Calculated properties

r²SCAN+rVV10 predicts that Tl2CO3 in C2/m has a mean on-site force constant Φ$_{ii}$ of Tl of 50 N/m, a mean on-site force constant Φ$_{ii}$ of C of 818 N/m and a mean on-site force constant Φ$_{ii}$ of O of 343 N/m.